DFT results

| Crystal | Method | Result |
|---|---|---|
| junction between Ge and Ge$_{0.125}$Si$_{0.875}$, strained to Ge (001) | HSE06 + spin-orbit coupling | conduction-band offset (Ge0.125Si0.875 minus Ge) -0.674 eV; valence-band offset (Ge minus Ge0.125Si0.875) 0.452 eV; calculated E$_g$(Ge) 0.716 eV; calculated E$_g$(Ge0.125Si0.875) 0.494 eV |
| In0.3125Ga0.6875As0.9375P0.0625/InP on InP(001) | HSE06 + spin-orbit coupling | conduction-band offset (InP minus In$_{0.3125}$Ga$_{0.6875}$As$_{0.9375}$P$_{0.0625}$) 0.252 eV; valence-band offset (In$_{0.3125}$Ga$_{0.6875}$As$_{0.9375}$P$_{0.0625}$ minus InP) 0.505 eV; calculated E$_g$(In$_{0.3125}$Ga$_{0.6875}$As$_{0.9375}$P$_{0.0625}$) 0.628 eV; calculated E$_g$(InP) 1.38 eV |